With HSE, we obtain for the (010) surface of Ag4SiSe4 (space group Cm) (13.2 Å film) an ionization energy of 5.96 eV.
Calculations on an isolated sheet of Br7 Nb3 S1 (space group P3m1, no. 156) (3-layer stack) with r2SCAN+D3(BJ) yield a cleavage energy of 0.37 J/m2.
Calculations on the (100) face of Ga2 In3 Se2 Te3 (space group I4/mmm, no. 139) (film thickness 8.3 Å) with DFT-LDA yield a work function of 4.76 eV.
Calculations on a neutral molybdenum-on-tungsten antisite defect in C1 Mo1 W1 (space group P-3m1, no. 164) (24-atom supercell) with r²SCAN yield a mean outward shift of the defect site's first shell of neighbours of 0.013 Å and a largest shift of a host atom of 0.021 Å.